Simulation summary

a regular Si-Si bond with added F near the interface of nitrided SiO2 on Si(001) (1.2 Å into the Si from interface 1) was studied in TASK (remark: one site in one model; the same calculation in HSE06 missed its lab check), where its +1/-1 CTL with respect to the VBM of Si equals 0.59 eV.